Relaxed structures from a DFT study of the ligand transfer F* + AlCl3 → Cl* + AlFCl2, which hands Cl to a top Mg atom (originally bonded to 5 F) on MgF2(110)

They can include metastable forms and reference structures, such as a clean host or a free molecule. Learned potentials proposed many of the starting structures, and made any amorphous part.

A slab (AlCl3F96Mg48), relaxed in r2SCAN+rVV10 with the first 40 atoms held:
148
Lattice="13.0206 0 0 6.5103 12.1487 0 0 0 25" pbc="T T F"
F 0.002 -0.001 6
F 6.512 -0.001 6
F 6.512 3.036 6
F 13.023 3.036 6
F 6.512 6.074 6
F 13.022 6.073 6
F 6.512 9.111 6
F 13.022 9.111 6
Mg 6.51 1.518 7.135
Mg 13.02 1.518 7.135
Mg 6.51 4.555 7.135
Mg 13.02 4.555 7.135
Mg 6.51 7.592 7.135
Mg 13.02 7.592 7.135
Mg 6.51 10.629 7.135
Mg 13.02 10.629 7.135
F 2.028 1.517 7.167
F 4.482 1.518 7.162
F 8.538 1.517 7.167
F 10.992 1.518 7.162
F 4.481 4.555 7.162
F 8.538 4.554 7.167
F 10.992 4.554 7.162
F 15.048 4.555 7.167
F 4.481 7.592 7.162
F 8.538 7.591 7.167
F 10.992 7.591 7.162
F 15.048 7.592 7.167
F 8.538 10.629 7.167
F 10.992 10.629 7.162
F 15.048 10.629 7.167
F 17.503 10.629 7.162
Mg 3.255 -0.001 7.346
Mg 9.765 -0.001 7.346
Mg 3.255 3.036 7.346
Mg 9.765 3.036 7.346
Mg 3.255 6.074 7.346
Mg 9.765 6.073 7.346
Mg 9.765 9.11 7.346
Mg 16.275 9.111 7.346
F 6.501 0.004 8.546
F 6.505 3.049 8.534
F 13.013 3.037 8.549
F 6.505 6.061 8.533
F 13.013 6.073 8.549
F 6.502 9.106 8.547
F 13.012 9.112 8.549
F 19.523 12.147 8.549
F 3.271 0.009 9.26
F 9.76 3.042 9.26
F 3.291 3.051 9.278
F 3.291 6.057 9.278
F 9.76 6.068 9.26
F 9.782 9.112 9.257
F 16.292 9.101 9.26
F 16.292 12.147 9.257
Mg 0.009 0.003 10.534
F 1.301 1.519 10.518
F 5.225 1.509 10.545
F 7.818 1.509 10.482
Mg 9.775 1.514 10.528
F 11.724 1.517 10.537
Mg 6.518 3.009 10.473
Mg 13.03 3.037 10.535
Mg 9.775 4.555 10.534
F 11.722 4.555 10.535
F 14.322 4.554 10.529
Mg 6.518 6.101 10.472
Mg 13.031 6.072 10.535
F 5.225 7.601 10.543
F 7.819 7.601 10.48
Mg 9.775 7.596 10.528
F 11.724 7.592 10.537
F 14.322 7.591 10.517
Mg 6.519 9.124 10.529
Mg 13.03 9.106 10.534
F 7.814 10.631 10.5
Mg 9.768 10.628 10.529
F 11.726 10.625 10.548
F 14.324 10.627 10.5
Mg 16.279 10.63 10.528
F 18.237 10.633 10.548
Mg 13.029 12.134 10.528
Mg 3.257 1.525 10.565
Mg 3.259 4.554 10.612
F 5.249 4.555 10.62
F 7.803 4.555 10.558
Mg 16.278 7.584 10.564
F 9.734 0.01 11.816
F 9.753 3.031 11.809
F 9.754 6.078 11.809
F 9.735 9.1 11.817
F 16.256 9.138 11.798
F 9.746 12.121 11.799
F 3.243 3.016 11.853
F 16.263 6.092 11.851
F 6.63 2.937 12.47
F 13.01 3.027 12.508
F 13.01 6.083 12.509
F 6.632 6.173 12.468
F 6.597 9.12 12.515
F 13.043 9.124 12.515
F 6.533 12.132 12.515
F 13.107 12.137 12.513
Mg 6.602 4.556 13.497
Mg 9.76 0.001 13.734
F 4.553 1.481 13.704
Mg 9.832 3.032 13.72
F 4.591 4.554 13.663
Mg 9.834 6.077 13.719
F 4.553 7.627 13.699
Mg 9.761 9.108 13.735
Mg 16.295 9.114 13.713
Mg 9.783 12.145 13.713
Mg 3.263 3.02 13.846
F 8.552 4.555 13.845
F 15.065 4.554 13.83
Mg 16.282 6.089 13.84
F 2.038 1.475 13.882
Mg 6.508 1.496 13.899
F 11 1.495 13.875
Mg 13.047 1.507 13.93
F 11.015 4.554 13.901
Mg 13.071 4.554 13.933
Mg 6.508 7.613 13.9
F 11.002 7.614 13.876
Mg 13.049 7.602 13.933
F 15.059 7.636 13.879
Mg 6.522 10.629 13.948
F 8.55 10.619 13.944
F 11.007 10.626 13.877
Mg 13.032 10.629 13.945
F 15.06 10.639 13.944
F 17.517 10.634 13.876
F 8.531 1.577 13.994
F 8.532 7.532 13.994
F 13.004 3.028 15.048
F 6.375 3.325 15.037
F 6.369 5.793 15.03
F 13.005 6.08 15.05
F 6.501 0.032 15.068
F 6.499 9.076 15.071
F 12.999 9.117 15.072
F 19.513 12.143 15.072
Al 5.419 4.564 16.124
Cl 3.804 6.151 16.242
Cl 3.825 2.958 16.253
Cl 6.574 4.602 17.874

A slab (AlCl3F96Mg48), relaxed in r2SCAN+rVV10 with the first 40 atoms held:
148
Lattice="13.0206 0 0 6.5103 12.1487 0 0 0 25" pbc="T T F"
F 0.002 -0.001 6
F 6.512 -0.001 6
F 6.512 3.036 6
F 13.023 3.036 6
F 6.512 6.074 6
F 13.022 6.073 6
F 6.512 9.111 6
F 13.022 9.111 6
Mg 6.51 1.518 7.135
Mg 13.02 1.518 7.135
Mg 6.51 4.555 7.135
Mg 13.02 4.555 7.135
Mg 6.51 7.592 7.135
Mg 13.02 7.592 7.135
Mg 6.51 10.629 7.135
Mg 13.02 10.629 7.135
F 2.028 1.517 7.167
F 4.482 1.518 7.162
F 8.538 1.517 7.167
F 10.992 1.518 7.162
F 4.481 4.555 7.162
F 8.538 4.554 7.167
F 10.992 4.554 7.162
F 15.048 4.555 7.167
F 4.481 7.592 7.162
F 8.538 7.591 7.167
F 10.992 7.591 7.162
F 15.048 7.592 7.167
F 8.538 10.629 7.167
F 10.992 10.629 7.162
F 15.048 10.629 7.167
F 17.503 10.629 7.162
Mg 3.255 -0.001 7.346
Mg 9.765 -0.001 7.346
Mg 3.255 3.036 7.346
Mg 9.765 3.036 7.346
Mg 3.255 6.074 7.346
Mg 9.765 6.073 7.346
Mg 9.765 9.11 7.346
Mg 16.275 9.111 7.346
F 6.509 -0.001 8.549
F 13.019 0.006 8.541
F 6.51 3.036 8.549
F 6.509 6.072 8.548
F 13.019 6.066 8.542
F 6.511 9.112 8.545
F 13.022 9.111 8.547
F 13.021 3.037 8.553
F 3.245 0.012 9.264
F 9.773 0.001 9.261
F 3.24 3.037 9.274
F 9.773 3.036 9.26
F 9.772 6.072 9.261
F 16.264 6.057 9.262
F 9.763 9.11 9.258
F 16.273 9.115 9.256
Mg 6.507 0.002 10.533
F 5.212 1.519 10.533
F 7.812 1.517 10.527
Mg 9.764 1.517 10.533
F 11.725 1.522 10.541
Mg 6.509 3.036 10.532
Mg 13.018 3.036 10.528
F 11.724 4.548 10.541
F 5.211 4.552 10.536
F 7.812 4.556 10.527
Mg 9.763 4.556 10.533
Mg 6.506 6.071 10.53
Mg 13.015 6.085 10.505
F 5.211 7.592 10.517
F 7.812 7.587 10.527
Mg 9.765 7.592 10.538
F 11.718 7.601 10.51
F 14.315 7.597 10.521
Mg 16.275 7.592 10.522
Mg 6.511 9.104 10.526
Mg 13.02 9.118 10.53
F 7.807 10.624 10.52
Mg 9.765 10.63 10.53
F 11.721 10.632 10.524
F 14.321 10.635 10.532
Mg 16.276 10.631 10.538
F 18.231 10.623 10.514
Mg 6.509 12.137 10.503
F 1.287 1.523 10.564
Mg 3.255 1.526 10.568
Mg 3.254 4.544 10.576
F 14.305 4.55 10.571
F 9.784 0.007 11.818
F 9.773 3.037 11.81
F 9.786 6.067 11.818
F 16.276 6.099 11.798
F 9.766 9.11 11.81
F 16.275 9.111 11.802
F 9.759 12.131 11.809
F 3.257 3.026 11.857
F 6.539 3.033 12.508
F 6.523 6.08 12.506
F 12.96 6.11 12.475
F 6.508 9.101 12.507
F 13.014 9.117 12.512
F 13.024 12.145 12.511
F 19.5 12.118 12.472
F 12.963 3.028 12.577
Mg 3.251 0 13.727
Mg 9.719 3.037 13.719
F 14.991 4.578 13.733
Mg 9.772 6.075 13.737
Mg 16.267 6.073 13.713
Mg 9.759 9.113 13.727
Mg 16.268 9.106 13.717
Mg 16.285 12.146 13.736
Mg 13.014 1.45 13.816
F 1.981 1.499 13.834
Mg 3.26 3.046 13.842
F 4.488 4.588 13.821
Mg 13.015 4.615 13.805
F 4.48 1.496 13.867
Mg 6.495 1.515 13.929
F 8.541 1.503 13.899
F 11.006 1.561 13.937
F 11.009 4.516 13.944
Mg 6.496 4.558 13.919
F 8.541 4.568 13.894
F 4.476 7.593 13.899
Mg 6.506 7.579 13.931
F 8.54 7.59 13.895
F 10.993 7.592 13.917
Mg 13.017 7.617 13.928
F 15.036 7.592 13.881
Mg 6.503 10.595 13.919
F 8.526 10.632 13.895
F 10.987 10.626 13.906
Mg 13.018 10.638 13.934
F 15.05 10.631 13.895
F 17.501 10.621 13.889
F 12.966 0.001 14.999
F 6.515 3.04 15.047
F 13.037 6.052 15.008
F 6.519 0.002 15.065
F 6.516 6.066 15.061
F 6.512 9.097 15.063
F 13.026 9.12 15.067
F 13.181 3.027 15.205
Cl 3.021 3.308 16.326
Al 13.921 3.043 16.845
Cl 0.645 1.176 17.737
Cl 13.116 4.681 17.854

A slab (AlCl3F96Mg48), relaxed in r2SCAN+rVV10 with the first 40 atoms held:
148
Lattice="13.0206 0 0 6.5103 12.1487 0 0 0 25" pbc="T T F"
F 0.002 -0.001 6
F 6.512 -0.001 6
F 6.512 3.036 6
F 13.023 3.036 6
F 6.512 6.074 6
F 13.022 6.073 6
F 6.512 9.111 6
F 13.022 9.111 6
Mg 6.51 1.518 7.135
Mg 13.02 1.518 7.135
Mg 6.51 4.555 7.135
Mg 13.02 4.555 7.135
Mg 6.51 7.592 7.135
Mg 13.02 7.592 7.135
Mg 6.51 10.629 7.135
Mg 13.02 10.629 7.135
F 2.028 1.517 7.167
F 4.482 1.518 7.162
F 8.538 1.517 7.167
F 10.992 1.518 7.162
F 4.481 4.555 7.162
F 8.538 4.554 7.167
F 10.992 4.554 7.162
F 15.048 4.555 7.167
F 4.481 7.592 7.162
F 8.538 7.591 7.167
F 10.992 7.591 7.162
F 15.048 7.592 7.167
F 8.538 10.629 7.167
F 10.992 10.629 7.162
F 15.048 10.629 7.167
F 17.503 10.629 7.162
Mg 3.255 -0.001 7.346
Mg 9.765 -0.001 7.346
Mg 3.255 3.036 7.346
Mg 9.765 3.036 7.346
Mg 3.255 6.074 7.346
Mg 9.765 6.073 7.346
Mg 9.765 9.11 7.346
Mg 16.275 9.111 7.346
F 6.508 3.029 8.545
F 13.016 3.036 8.546
F 13.016 6.076 8.545
F 13.017 9.118 8.539
F 19.526 12.147 8.548
F 6.504 6.074 8.55
F 6.506 9.109 8.55
F 13.017 12.147 8.551
F 9.76 0 9.259
F 3.273 3.02 9.258
F 9.762 3.038 9.261
F 3.265 6.08 9.254
F 9.77 6.078 9.263
F 9.78 9.117 9.268
F 16.274 9.113 9.261
F 9.786 12.146 9.271
F 1.298 1.516 10.529
F 7.809 1.512 10.536
Mg 9.77 1.522 10.531
F 11.72 1.518 10.527
Mg 6.519 3.048 10.511
Mg 13.025 3.036 10.526
Mg 3.258 4.556 10.515
F 5.22 4.558 10.53
F 7.815 4.564 10.509
Mg 9.768 4.559 10.539
F 11.719 4.552 10.526
F 14.32 4.557 10.509
Mg 6.513 6.079 10.537
Mg 13.021 6.067 10.526
F 5.213 7.597 10.543
F 7.811 7.593 10.529
Mg 9.766 7.595 10.546
F 11.723 7.586 10.524
F 14.322 7.586 10.51
Mg 16.278 7.594 10.538
Mg 6.515 9.112 10.536
Mg 13.021 9.098 10.497
F 7.809 10.626 10.525
F 14.317 10.63 10.536
Mg 16.279 10.63 10.532
F 18.23 10.626 10.529
Mg 6.514 12.146 10.529
Mg 13.026 12.147 10.522
Mg 3.257 1.508 10.574
F 5.229 1.514 10.577
Mg 9.765 10.628 10.566
F 11.735 10.633 10.567
F 9.761 0.004 11.807
F 9.742 3.033 11.82
F 3.249 3.072 11.788
F 3.262 6.071 11.797
F 9.764 6.071 11.823
F 9.769 9.097 11.834
F 16.258 9.12 11.816
F 9.745 12.127 11.837
F 6.604 3.075 12.489
F 12.996 3.051 12.499
F 6.533 6.072 12.524
F 13.027 6.062 12.508
F 6.525 9.108 12.518
F 13.042 9.07 12.464
F 19.501 12.136 12.503
F 13.104 12.136 12.566
F 4.553 1.535 13.612
Mg 9.819 0.001 13.715
F 2.007 1.559 13.742
Mg 3.272 3.029 13.707
Mg 9.762 3.039 13.737
Mg 3.281 6.061 13.71
Mg 9.783 6.082 13.741
Mg 16.269 9.107 13.733
Mg 3.238 0.03 13.806
Mg 6.514 1.566 13.798
Mg 9.782 9.124 13.77
F 11.041 10.64 13.817
Mg 13.035 10.553 13.784
F 10.991 1.535 13.889
Mg 13.032 1.522 13.901
F 4.508 4.544 13.881
Mg 13.035 4.541 13.93
F 10.998 4.554 13.9
F 15.067 4.554 13.898
F 4.491 7.592 13.891
Mg 6.522 7.595 13.941
F 8.556 7.592 13.931
F 11.023 7.604 13.913
Mg 13.046 7.554 13.919
F 15.066 7.569 13.871
Mg 6.529 10.626 13.936
F 8.55 10.623 13.913
F 17.504 10.614 13.901
F 15.044 10.682 13.918
F 8.523 1.477 13.961
Mg 6.522 4.562 13.951
F 8.545 4.554 13.951
F 13.016 0.013 15.041
F 6.467 2.98 15.034
F 13.184 9.12 14.983
F 13.031 3.023 15.054
F 6.503 6.075 15.078
F 13.031 6.057 15.066
F 6.491 9.111 15.069
F 12.773 12.087 15.184
Cl 3.483 0.82 16.241
Al 11.872 11.961 16.729
Cl 11.268 9.976 17.086
Cl 6.564 0.785 18.123

A slab (AlCl3F96Mg48), relaxed in r2SCAN+rVV10 with the first 40 atoms held:
148
Lattice="13.0206 0 0 6.5103 12.1487 0 0 0 25" pbc="T T F"
F 0.002 -0.001 6
F 6.512 -0.001 6
F 6.512 3.036 6
F 13.023 3.036 6
F 6.512 6.074 6
F 13.022 6.073 6
F 6.512 9.111 6
F 13.022 9.111 6
Mg 6.51 1.518 7.135
Mg 13.02 1.518 7.135
Mg 6.51 4.555 7.135
Mg 13.02 4.555 7.135
Mg 6.51 7.592 7.135
Mg 13.02 7.592 7.135
Mg 6.51 10.629 7.135
Mg 13.02 10.629 7.135
F 2.028 1.517 7.167
F 4.482 1.518 7.162
F 8.538 1.517 7.167
F 10.992 1.518 7.162
F 4.481 4.555 7.162
F 8.538 4.554 7.167
F 10.992 4.554 7.162
F 15.048 4.555 7.167
F 4.481 7.592 7.162
F 8.538 7.591 7.167
F 10.992 7.591 7.162
F 15.048 7.592 7.167
F 8.538 10.629 7.167
F 10.992 10.629 7.162
F 15.048 10.629 7.167
F 17.503 10.629 7.162
Mg 3.255 -0.001 7.346
Mg 9.765 -0.001 7.346
Mg 3.255 3.036 7.346
Mg 9.765 3.036 7.346
Mg 3.255 6.074 7.346
Mg 9.765 6.073 7.346
Mg 9.765 9.11 7.346
Mg 16.275 9.111 7.346
F 6.517 3.034 8.547
F 6.514 6.074 8.547
F 13.02 6.081 8.536
F 6.516 9.112 8.546
F 13.022 9.098 8.528
F 13.026 12.145 8.543
F 0.004 0.005 8.55
F 13.026 3.04 8.563
F 3.231 0.004 9.257
F 3.231 3.042 9.26
F 9.761 3.034 9.26
F 9.781 6.074 9.259
F 16.236 6.088 9.276
F 9.771 9.105 9.258
F 16.242 9.095 9.277
F 16.273 12.144 9.261
Mg 6.501 0.015 10.524
Mg 3.252 1.516 10.533
F 5.207 1.521 10.497
F 7.808 1.521 10.541
Mg 9.764 1.519 10.535
F 11.722 1.522 10.535
Mg 6.505 3.039 10.532
F 5.212 4.55 10.508
Mg 9.758 4.549 10.532
F 11.717 4.541 10.512
F 7.809 4.554 10.529
Mg 6.498 6.072 10.53
Mg 13.012 6.05 10.476
F 5.209 7.593 10.523
F 7.808 7.59 10.527
Mg 9.756 7.591 10.53
Mg 6.5 9.107 10.53
Mg 13.012 9.142 10.462
F 7.806 10.628 10.533
Mg 9.757 10.632 10.525
F 11.711 10.643 10.466
F 14.307 10.643 10.53
F 18.23 10.626 10.511
Mg 19.52 12.14 10.531
F 1.29 1.515 10.577
Mg 13.015 3.025 10.563
F 14.304 4.546 10.57
Mg 3.256 4.559 10.56
F 11.727 7.594 10.552
F 14.281 7.594 10.608
Mg 16.271 7.596 10.615
Mg 16.273 10.622 10.56
F 9.782 0.018 11.801
F 3.275 3.009 11.8
F 9.791 3.046 11.822
F 3.294 6.049 11.834
F 9.772 6.072 11.804
F 9.778 9.114 11.804
F 9.802 12.133 11.812
F 16.283 9.143 11.852
F 12.892 9.234 12.444
F 6.432 0.017 12.509
F 6.499 3.018 12.511
F 12.883 5.996 12.476
F 6.522 6.057 12.502
F 6.518 9.111 12.503
F 19.491 12.135 12.511
F 12.946 3.032 12.608
Mg 12.922 7.628 13.489
F 14.927 7.563 13.561
Mg 3.225 3.034 13.719
Mg 9.782 3.039 13.744
F 14.983 4.538 13.682
Mg 9.694 6.073 13.713
Mg 9.694 9.114 13.715
F 14.978 10.678 13.747
Mg 9.772 12.14 13.73
Mg 16.263 12.145 13.715
F 2.004 1.498 13.838
Mg 3.268 6.059 13.816
F 4.467 7.606 13.809
F 4.463 1.51 13.944
Mg 6.499 1.522 13.946
F 8.535 1.52 13.89
F 10.994 1.515 13.915
Mg 13.011 1.456 13.937
F 4.477 4.501 13.861
Mg 6.486 4.537 13.928
F 8.536 4.53 13.882
Mg 13.035 4.606 13.919
Mg 6.457 7.578 13.923
F 8.513 7.59 13.888
F 10.977 7.597 13.853
Mg 16.232 9.111 13.856
Mg 6.474 10.6 13.925
F 8.524 10.646 13.861
F 17.475 10.645 13.926
Mg 13.018 10.664 13.893
F 11.007 4.631 13.962
F 10.994 10.572 13.98
F 6.524 6.058 15.043
F 13.181 8.9 14.981
F 6.532 3.03 15.073
F 13.22 6.448 15.053
F 6.538 9.091 15.051
F 6.528 12.102 15.065
F 13.013 12.124 15.068
Cl 13.064 3.109 15.719
F 15.547 8.866 15.68
Al 14.272 7.701 16.019
Cl 15.835 6.08 16.217
Cl 13.344 7.932 17.88

A slab (AlCl3F96Mg48), relaxed in r2SCAN+rVV10 with the first 40 atoms held:
148
Lattice="13.0206 0 0 6.5103 12.1487 0 0 0 25" pbc="T T F"
F 0.002 -0.001 6
F 6.512 -0.001 6
F 6.512 3.036 6
F 13.023 3.036 6
F 6.512 6.074 6
F 13.022 6.073 6
F 6.512 9.111 6
F 13.022 9.111 6
Mg 6.51 1.518 7.135
Mg 13.02 1.518 7.135
Mg 6.51 4.555 7.135
Mg 13.02 4.555 7.135
Mg 6.51 7.592 7.135
Mg 13.02 7.592 7.135
Mg 6.51 10.629 7.135
Mg 13.02 10.629 7.135
F 2.028 1.517 7.167
F 4.482 1.518 7.162
F 8.538 1.517 7.167
F 10.992 1.518 7.162
F 4.481 4.555 7.162
F 8.538 4.554 7.167
F 10.992 4.554 7.162
F 15.048 4.555 7.167
F 4.481 7.592 7.162
F 8.538 7.591 7.167
F 10.992 7.591 7.162
F 15.048 7.592 7.167
F 8.538 10.629 7.167
F 10.992 10.629 7.162
F 15.048 10.629 7.167
F 17.503 10.629 7.162
Mg 3.255 -0.001 7.346
Mg 9.765 -0.001 7.346
Mg 3.255 3.036 7.346
Mg 9.765 3.036 7.346
Mg 3.255 6.074 7.346
Mg 9.765 6.073 7.346
Mg 9.765 9.11 7.346
Mg 16.275 9.111 7.346
F 6.501 -0.001 8.543
F 6.5 3.036 8.545
F 6.501 6.074 8.546
F 6.502 9.112 8.548
F 13.015 9.101 8.532
F 13.013 0.006 8.551
F 13.016 3.045 8.561
F 13.017 6.072 8.551
F 9.794 -0.001 9.254
F 3.251 3.036 9.261
F 9.8 3.045 9.256
F 9.804 6.084 9.27
F 16.267 6.069 9.259
F 9.791 9.101 9.274
F 16.28 9.106 9.257
F 9.768 12.143 9.262
Mg 6.517 0.01 10.524
F 1.301 1.519 10.531
Mg 3.259 1.515 10.535
F 5.213 1.523 10.537
F 7.815 1.519 10.493
Mg 9.771 1.514 10.521
Mg 6.518 3.037 10.527
Mg 13.031 3.026 10.546
F 7.81 4.55 10.503
Mg 3.262 4.55 10.532
F 5.212 4.551 10.531
Mg 9.768 4.56 10.549
Mg 6.52 6.071 10.528
Mg 13.029 6.074 10.514
F 5.213 7.589 10.532
F 7.811 7.591 10.519
F 14.32 7.591 10.529
Mg 16.284 7.591 10.529
Mg 6.52 9.106 10.532
Mg 13.028 9.134 10.48
F 7.812 10.626 10.514
F 11.73 10.642 10.526
F 14.331 10.644 10.474
Mg 16.283 10.628 10.529
F 18.237 10.625 10.54
Mg 6.52 12.138 10.532
F 11.735 1.519 10.57
F 11.745 4.554 10.6
F 14.319 4.555 10.554
Mg 9.769 7.601 10.598
F 11.745 7.592 10.587
Mg 9.769 10.621 10.561
F 3.242 0.014 11.809
F 3.229 3.042 11.821
F 9.744 3.009 11.785
F 3.255 6.071 11.802
F 9.719 6.056 11.815
F 16.258 9.106 11.807
F 16.265 12.142 11.798
F 9.752 9.138 11.855
F 13.117 9.2 12.439
F 6.566 0.025 12.506
F 6.523 3.026 12.506
F 6.502 6.058 12.503
F 6.519 9.105 12.508
F 6.556 12.13 12.516
F 13.112 3.007 12.588
F 13.136 6.081 12.559
F 11.066 4.53 13.636
F 11.075 7.57 13.619
Mg 3.249 3.034 13.738
Mg 9.798 3.03 13.698
Mg 3.323 6.075 13.707
Mg 13.064 7.708 13.694
Mg 16.301 9.114 13.722
Mg 9.794 12.135 13.723
Mg 16.303 12.146 13.711
F 11.036 1.508 13.827
Mg 13.017 4.572 13.832
Mg 9.742 6.047 13.768
F 8.548 7.589 13.842
F 11.056 10.653 13.808
Mg 13.041 1.444 13.934
F 2.033 1.511 13.935
F 4.49 1.522 13.883
Mg 6.531 1.529 13.931
F 8.573 1.513 13.924
F 4.483 4.533 13.885
Mg 6.534 4.54 13.922
F 8.545 4.496 13.851
F 15.031 4.617 13.948
F 4.501 7.602 13.885
Mg 6.551 7.579 13.924
F 15.059 7.558 13.897
Mg 9.815 9.094 13.851
Mg 6.548 10.59 13.932
F 8.572 10.635 13.938
F 15.077 10.633 13.916
F 17.529 10.626 13.867
Mg 13.051 10.676 13.916
F 6.494 6.057 15.045
F 13.11 9.085 14.979
F 6.522 0.014 15.07
F 6.495 3.035 15.066
F 6.503 9.084 15.066
F 6.495 12.099 15.072
F 12.688 6.387 15.203
Cl 12.94 3.142 15.695
F 10.179 5.892 15.688
Cl 10.441 8.768 16.337
Al 11.43 6.83 16.383
Cl 12.131 6.31 18.26

A slab (ClF95Mg48), relaxed in r2SCAN+rVV10 with the first 40 atoms held:
144
Lattice="13.0206 0 0 6.5103 12.1487 0 0 0 25" pbc="T T F"
F 0.002 -0.001 6
F 6.512 -0.001 6
F 6.512 3.036 6
F 13.023 3.036 6
F 6.512 6.074 6
F 13.022 6.073 6
F 6.512 9.111 6
F 13.022 9.111 6
Mg 6.51 1.518 7.135
Mg 13.02 1.518 7.135
Mg 6.51 4.555 7.135
Mg 13.02 4.555 7.135
Mg 6.51 7.592 7.135
Mg 13.02 7.592 7.135
Mg 6.51 10.629 7.135
Mg 13.02 10.629 7.135
F 2.028 1.517 7.167
F 4.482 1.518 7.162
F 8.538 1.517 7.167
F 10.992 1.518 7.162
F 4.481 4.555 7.162
F 8.538 4.554 7.167
F 10.992 4.554 7.162
F 15.048 4.555 7.167
F 4.481 7.592 7.162
F 8.538 7.591 7.167
F 10.992 7.591 7.162
F 15.048 7.592 7.167
F 8.538 10.629 7.167
F 10.992 10.629 7.162
F 15.048 10.629 7.167
F 17.503 10.629 7.162
Mg 3.255 -0.001 7.346
Mg 9.765 -0.001 7.346
Mg 3.255 3.036 7.346
Mg 9.765 3.036 7.346
Mg 3.255 6.074 7.346
Mg 9.765 6.073 7.346
Mg 9.765 9.11 7.346
Mg 16.275 9.111 7.346
F 6.508 0 8.549
F 6.508 3.036 8.55
F 6.508 6.073 8.549
F 6.509 9.112 8.547
F 13.019 9.11 8.547
F 13.019 0.003 8.551
F 13.019 3.036 8.566
F 13.019 6.069 8.551
F 3.246 0.003 9.259
F 9.773 0.003 9.259
F 3.246 3.036 9.261
F 9.773 3.036 9.261
F 9.772 6.069 9.259
F 16.267 6.069 9.259
F 9.764 9.11 9.256
F 16.275 9.111 9.256
Mg 6.508 0.002 10.531
Mg 3.254 1.519 10.538
F 5.21 1.519 10.528
F 7.808 1.519 10.53
Mg 9.764 1.519 10.538
Mg 6.509 3.036 10.533
Mg 3.254 4.554 10.538
F 5.21 4.553 10.528
F 7.808 4.554 10.529
Mg 9.764 4.554 10.538
Mg 6.508 6.071 10.531
Mg 13.018 6.077 10.529
F 5.21 7.589 10.524
F 7.808 7.589 10.525
Mg 9.764 7.592 10.531
F 11.721 7.595 10.526
F 14.317 7.594 10.529
Mg 16.275 7.592 10.53
Mg 6.509 9.107 10.526
Mg 13.019 9.115 10.526
F 7.807 10.627 10.529
Mg 9.764 10.629 10.53
F 11.72 10.632 10.523
F 14.318 10.633 10.525
Mg 16.274 10.629 10.53
F 18.231 10.626 10.527
Mg 6.508 12.144 10.529
F 1.294 1.522 10.561
F 11.724 1.523 10.56
Mg 13.019 3.036 10.567
F 11.724 4.55 10.559
F 14.314 4.551 10.561
F 3.26 3.036 11.812
F 9.758 3.036 11.813
F 3.264 6.077 11.803
F 9.758 6.077 11.804
F 9.764 9.111 11.802
F 16.274 9.111 11.801
F 9.774 12.144 11.804
F 16.269 12.144 11.804
F 6.504 0.008 12.514
F 6.506 3.036 12.517
F 6.505 6.064 12.515
F 13.014 6.097 12.507
F 6.507 9.092 12.506
F 13.016 9.129 12.506
F 6.503 12.125 12.507
F 13.016 3.037 12.608
Mg 3.235 3.037 13.73
Mg 9.774 3.036 13.73
Mg 9.762 6.078 13.718
Mg 16.276 6.078 13.716
Mg 9.762 9.111 13.715
Mg 16.272 9.11 13.714
Mg 9.767 12.143 13.717
Mg 16.273 12.143 13.717
F 2.014 1.501 13.855
F 4.47 1.522 13.915
Mg 6.507 1.524 13.936
F 8.543 1.518 13.906
F 11 1.504 13.867
Mg 13.018 1.451 13.93
Mg 6.507 4.548 13.936
F 4.47 4.551 13.914
F 8.543 4.553 13.908
F 10.999 4.568 13.866
Mg 13.017 4.621 13.931
F 15.035 4.573 13.856
F 4.48 7.593 13.898
Mg 6.508 7.575 13.929
F 8.534 7.591 13.894
F 10.989 7.601 13.885
Mg 13.017 7.632 13.912
F 15.045 7.598 13.88
Mg 6.508 10.589 13.912
F 8.536 10.623 13.88
F 10.991 10.629 13.898
Mg 13.018 10.646 13.929
F 15.045 10.631 13.893
F 17.5 10.62 13.887
F 6.507 0.007 15.068
F 6.51 3.036 15.072
F 6.507 6.065 15.068
F 13.015 6.138 15.055
F 6.511 9.088 15.062
F 13.022 9.133 15.061
F 6.507 12.083 15.055
Cl 13.034 3.036 15.72
